When monoclinic Cu5Fe3 [P2/m, no. 10] (P = 16 GPa) is calculated with PBEsol (remark: doubtful), the maximum first-shell bond length around iron is 2.518 Å and the relative volume change is -7.611 %.

We ran r2SCAN on Ba3Fe2CuO8 [Pmmm] and found that its maximum first-shell bond length around iron is 1.992 Å.